Calculated properties

tetragonal CoNi<sub>12</sub>Li<sub>3</sub> intermetallic (P4/mmm) / PBEsol / bulk modulus 167 GPa
monoclinic GeN<sub>8</sub>Si<sub>4</sub>Sn (Pm), under uniaxial strain of -0.5% in the [100] direction / r2SCAN / volume per atom 12 Å^3/atom
orthorhombic As<sub>3</sub>Ga<sub>5</sub>In<sub>3</sub>P<sub>5</sub> (Pmm2) / MVS / harmonic average of the effective mass of holes over crystal directions 0.295 m₀ / median energy of optical transitions 5.057 eV
monoclinic Al<sub>2</sub>Ga<sub>2</sub>NP<sub>3</sub> (Cm), +2% biaxial strain parallel to (100), zero out-of-plane strain / r2SCAN (remark: doubtful) / electron band mass 0.34 m₀
orthorhombic Rb<sub>2</sub>CsNbO<sub>4</sub> (rubidium cesium niobium oxide) (Aem2) / vdW-DF2 (remark: doubtful: it includes the strain energy of another functional's geometry) / energy difference ΔE with respect to the I-42m ordered configuration 19.85 meV atom⁻¹
Al$_{2}$LuYO$_{6}$ (P$\bar{3}$m1) / PBEsol / volume per atom 11 Å^3/atom
monoclinic C<sub>8</sub>H<sub>8</sub>I<sub>4</sub> (P2<sub>1</sub>/c), under uniaxial strain of +1% in the [010] direction / r²SCAN+D3(BJ) / longest I bond length in the first coordination shell 2.113 Å
rhombohedral As<sub>4</sub>Ga<sub>5</sub>P (R-3m) / PET-OMAD-S (machine-learned potential) / volume per atom 18 Å^3/atom